DFT results

crystal, symmetry, case, method, remark, result
"In-Ga-Zn oxide (amorphous, 1:4:1 metal atomic ratio)", -, "Ga atom (bonded to 4 O at 1.82 to 1.95 Å), sample 7, generated by quenching, no defect introduced", LAK on r2SCAN geometries, such values missed their lab check; a learned potential made the glass, ⁷¹Ga quadrupole coupling constant (C_Q) -17.0 MHz
Q³ α-cristobalite SiO2(101) surface (4.9 SiOH nm⁻²), -, "band of the O-H stretch of weakly hydrogen-bonded OH bonded to Si (the lower in wavenumber of 2 such; one mode per cell) at the reacting site before the step O-HfI3* + H2O → O-HfI2(OH)* + HI (earlier: HfI4 binds at O-H and loses I as HI), 1.6 nm² per periodic cell", r2SCAN+rVV10, not checked against measurements, per-cell infrared absorption intensity for light polarized normal to the surface 120 km/mol
"reaction Si(SiH3)(OH)2-SiH3 + HF2⁻ (Si-Si cleavage, aqueous, Si cluster model)", -, "6 added explicit waters, c(etchant) = 1 mol/L, along the associative path", ωB97M-V/SMD//B3LYP-D4, this method missed its lab check, "Eel(reactant complex) − Eel(separated reactants) -40.7 kJ/mol; electronic energy of the first transition state (Si-F bond formation) relative to the separated reactants -17.3 kJ/mol; electronic energy of INT1 (adduct) relative to the isolated reactants -27.2 kJ/mol; electronic energy of TS2 (Si–Si bond cleavage) relative to separated reactants -2.3 kJ/mol; electronic energy change from the isolated reactants to the second intermediate (bond cleaved, center bearing a new group) -11.4 kJ/mol; ΔE(TS3, H transfer) relative to isolated reactants -0.5 kJ/mol"
"In-Ga-Zn oxide (amorphous, 2:1:3 metal atomic ratio)", -, "H atom (neighbours In at 1.92 Å (which has 5 O), In at 1.96 Å (4 O); nearest O at 2.67 and 2.75 Å) at interstitial H (charge -1; as H on metal; nearest metals In at 1.9 Å, In at 2.0 Å, In at 3.0 Å, Zn at 3.5 Å and Zn at 3.6 Å)", HSE06 on r2SCAN geometries, "such values missed their lab check, which had only other elements; a learned potential made the glass; usually not the lowest form at this charge; includes a lasting rearrangement of the glass", ²H quadrupole coupling C_Q (eQV_zz/h) 0.065 MHz; electric field gradient asymmetry parameter 0.03
"H/Si0.5Ge0.5(100)-(2×1) with two H per dimer, one on each atom", -, "Al atom (in AlCl2; bonded to 2 Cl, and to Si of the surface) of the adsorbed product of the step Si-H* + AlCl3 → Si-AlCl2* + HCl, adsorbate coverage of 0.82 per nm²", PBEsol ΔSCF on r2SCAN+rVV10 geometries, "its lab check passed, but had no case like this; one random arrangement of the alloy; its calibration, in a metal, may not carry over; the product may have lower forms", "Al 2p3/2 core ionization energy (relative to the vacuum level of the surface with no adsorbate, calibrated using one experimental peak) 79.10 eV"
a-Ga-Zn-O (cation ratio Ga:Zn = 2:1), -, "O atom (bonded to 2 Ga and 1 Zn; 3.37 Å from the defect) at interstitial H (charge -1; as a hydroxyl; nearest metals Ga at 2.5 Å, Zn at 2.6 Å, Ga at 2.7 Å, Zn at 2.7 Å and Zn at 2.9 Å)", HSE06 on r2SCAN geometries, such values missed their lab check; a learned potential made the glass; metals trap two of the electrons; includes a lasting rearrangement of the glass, C_Q (e²qQ/h) of ¹⁷O 4.46 MHz
CCCHCHO* → CCCHCO* + H* on Ir(100), -, -, r2SCAN+rVV10//rev-vdW-DF2, not checked against measurements, energy of reaction with all species adsorbed separately -0.30 eV
amorphous In-Zn oxide (In:Zn = 2:1), -, "O atom (neighbours In at 2.14 Å (which has 5 O), In at 2.17 Å (6 O), In at 2.19 Å (5 O), In at 2.25 Å (5 O); 2.91 Å from the defect) at an O vacancy (charge +2; the missing O was bonded to 2 In and 2 Zn; nearest metals Zn at 2.0 Å, In at 2.2 Å, Zn at 2.3 Å, In at 2.4 Å and In at 3.6 Å)", HSE06 on r2SCAN geometries, "such values missed their lab check; a learned potential made the glass; includes a lasting rearrangement of the glass; the sign means little, as η is near 1", C_Q (e²qQ/h) of ¹⁷O 2.76 MHz; electric field gradient asymmetry parameter 0.94
molybdenite (MoS2), P6_3/mmc, "(H_i + V_S) complex, 2H polytype, at the measured lattice, charge -1, C3v symmetry, local vibrational mode: the highest of 2", HSE06 hybrid DFT, -, harmonic wavenumber 1125 cm-1
"fluorinated monoclinic HfO2(-111), with 18.3 F per nm²", -, "C atom (bonded to 3 H and Al; one of 2 alike) of intact adsorbed AlMe2(OiPr), coverage 0.76 per nm²", r2SCAN+rVV10, "the surface is metastable, as it has a lower form; a bond of the surface opens", d_min(C–H) 1.09 angstrom; C-H bond length (max) 1.10 angstrom; internuclear distance of the carbon-aluminum bond 1.94 angstrom; vertical offset Δz from the highest non-H atom of the pre-adsorption surface 2.2 angstrom
freestanding (001)-oriented antipolar Pbca ZrO2 thin film with a thickness of 6 cation layers, -, "each surface loses 2 O per 53 Å² cell and gains 2 F per O lost, hkl referred to a 10.1 × 5.3 × 5.1 Å cell", r2SCAN+rVV10, not checked against measurements; the bare film is only metastable, "oxygen-to-fluorine substitution energy of the bare film per O replaced by 2 F (reactant HF, byproduct H2O, negative if favorable) -3.150 eV; ionization energy shift with respect to the bare film (referenced to the bulk band edge, average of both faces) 1.21 eV"
"CoO (100) surface, no adsorbates", -, "ligand transfer O* + SO2Cl2 → O-SO2Cl* + Cl*, which hands Cl to a top Co atom (originally bonded to 5 O), 1.42 nm² slab cell", rev-vdW-DF2//r2SCAN+rVV10, not checked against measurements; includes a rearrangement of the surface, reaction energy with the separated reactants as the zero of energy -2.29 eV
c-In2O3, -, "(V_In + Hf_In) complex, charge -1, spin 1/2, on the In site with 6 O at a mean 2.18 Å and the In site with 6 O at a mean 2.19 Å, about C1 symmetry, nucleus: O with 3 In at 2.16 to 2.30 Å, with the most spin", HSE06 hybrid DFT, this charge is never the stable one, isotropic part of the ¹⁷O hyperfine tensor -44.6 MHz; ¹⁷O anisotropic HFCC A_aniso (A∥ = A_iso + 2A_aniso) -129 MHz; ¹⁷O nuclear quadrupole coupling e²Qq/h -14.2 MHz; asymmetry parameter η 0.18; Voronoi spin population of the atom 0.890 electrons; s-orbital spin population in the atom's PAW sphere 0.012 electrons
amorphous In-Zn oxide (In:Zn = 1:3), -, "O atom (neighbours Zn at 1.95 Å (which has 4 O), Zn at 2.12 Å (4 O), In at 2.19 Å (5 O), In at 2.35 Å (6 O); 2.2 Å from the defect) at an O vacancy (charge +2; the missing O was bonded to 1 In and 4 Zn; nearest metals Zn at 2.0 Å, Zn at 2.1 Å, Zn at 2.3 Å, In at 2.4 Å and Zn at 3.0 Å), 1 eV broadening, energy scale calibrated to ZnO's measured peak", LAK with a full core hole on r2SCAN geometries, not checked against measurements; a learned potential made the glass; includes a lasting rearrangement of the glass, O K-edge absorption cross section at the 1st of 2 peaks 1.13 Mb; oxygen K-edge photoabsorption cross section at peak 2 of 2 0.81 Mb
bare (10-10) face of AlN, -, "reacted hexafluoroacetylacetone (enol) (split into C5H2F5O2 (on Al and N) and F (on Al)), adsorbate coverage of 1.08 per nm²", r2SCAN on r2SCAN+rVV10 geometries, other products may be lower, change in the vacuum energy level from the adsorbate-free to the adsorbate-covered surface 0.35 eV
bare (100) face of Si with tilted dimers in p(2×2) periodicity, -, "one impact of a neutral 25 eV C atom, impacting along the normal, in-plane distances 1.79 Å from the uppermost Si and 0.84 Å from an Si 1.4 Å below the top, at 0 K", r2SCAN molecular dynamics, "not checked against measurements; not converged with the k-mesh; one trajectory, not a mean", "relaxed depth of the C that stays below the host's highest atom, negative above it 2.1 angstrom; count of broken slab bonds among the remaining atoms after relaxation 11; number of bonds formed in the slab between the remaining atoms after relaxation 12"
"(0001) surface of fluorinated α-Al2O3, 10.2 F atoms/nm²", -, "reaction Al* + F* + HCl(g) → AlCl* + HF(g) at a top Al atom (originally bonded to 3 F and 3 O), on a reconstructed surface, cell area 1.37 nm²", ωB97M-V//r2SCAN+rVV10, "not checked against measurements; the surface has many rebuilt forms, and lower ones may exist", reaction energy for uptake of the ligand 0.00 eV
amorphous SiOCN with 11% H (modelled as Si40O40N18C10H14), -, "reaction Si-C + H2S → Si-SH + H-C of one molecule with one Si-C bond, at one 1.86 Å bond picked as typical, with the attacked Si bonded to 2 O, 1 N and 1 C, and the leaving C to 2 H and 2 Si at angles of 109°, 110° and 112° to the bond", PBE0-D3(BJ) on r2SCAN+rVV10 geometries, the same calculation in r2SCAN+rVV10 missed its lab check on reaction energies; the glass is a bond-switching model, "net reaction energy E_rxn (reference: molecule in vacuum and empty glass matrix, negative values favorable) -0.04 eV"
4H-SiC, -, "(Ge_Si + Be_Si) complex, 4H polytype, charge -1, spin 1/2, on the hexagonal site of Si and the hexagonal site of Si, about C1 symmetry, nucleus: Ge with 4 C at 1.94 to 1.98 Å, part of the defect, 4.84 Å from the atom with the most spin", HSE06 hybrid DFT, the isotropic part lacks core polarization, ⁷³Ge Fermi contact hyperfine interaction 2.65 MHz; b(⁷³Ge) (hyperfine tensor with A∥ = a + 2b) -1.44 MHz
V_O in amorphous In-Y-O (In:Y = 5:1 at. ratio), -, "EF = E_CBM, μ = ½E(O2)", r2SCAN meta-GGA, a learned potential made the glass; not checked against measurements, site-to-site variation (standard deviation) of ΔHf for the defect with charge +2 0.54 eV
bare Ru(0001), -, "band of the symmetric Ru-O stretch of O bonded to C and three Ru (mixed with the motion of the slab's own bonds; skeletal bend at Ru bonded to O and 9 Ru; one mode per cell) at the reacting site before the step OMe* → O* + CH3* (earlier: OMe is adsorbed alone), 1.0 nm² cell", rev-vdW-DF2, not checked against measurements, per-cell infrared absorption intensity for light polarized normal to the surface 0.5 km/mol
the gas-phase protolysis MoCl3F + HF → MoCl2F2 + HCl, -, -, ωB97M-V//ωB97X-D3(BJ), this method missed its lab check on activation energies, "Δ‡H at 298 K (triplet PES, referenced to separated reactants) 34.5 kJ/mol"
reactant complex of the gas-phase ligand exchange W((CH3)3CN)2(N(CH3)2)2 + BH3 → WH((CH3)3CN)2(N(CH3)2) + BH2N(CH3)2, -, spin-zero state, ωB97X-D3(BJ), -, W–N separation for the bond that undergoes scission in the reaction 2.16 angstrom; tungsten-nitrogen bond order from Mayer analysis for the bond that the reaction breaks 0.50; B–H separation for the bond that undergoes scission in the reaction 1.24 angstrom; boron-hydrogen bond order from Mayer analysis for the bond that the reaction breaks 0.80; W–H separation for the bond created by the reaction 2.27 angstrom; Mayer bond order of the W–H bond formed in the reaction 0.15
inward diffusion of N at the Si/Ti-terminated TiSi(210) surface, -, "axes b < c < a, the most weakly bound atom of an adsorbed layer of 5.1 N atoms/nm² (5 per cell), with the others left on the surface, from its most stable site up to 2.15 Å deep to that 2.15 to 4.3 Å deep", rev-vdW-DF2, not checked against measurements, "effective barrier for the overall process, ZPE not included 1.77 eV; ZPE(TS) − ZPE(IS) -0.01 eV; rate prefactor ν at 300 °C 6.7e+12 s⁻¹"